With HSE06 ΔSCF on r2SCAN+rVV10 geometries, we obtain for a surface Zn atom (bonded to 4 O; 1.3 Å below the adsorbate-free surface's top heavy atom; one of 2 alike) beside intact adsorbed N2H4 on hydroxylated wurtzite ZnO(0001), with 5.6 bridging OH per nm² (coverage 0.92 per nm²) (remark: the slab has an unscreened polarization field; the slab's own field lowers the top's lines by roughly 0.2 eV against the substrate's; its calibration, in a metal, may not carry over; a bond of the surface opens) a core-level Zn 2p3/2 binding energy (from the vacuum level of the adsorbate-free surface, calibrated to one measured line) of 1024.66 eV.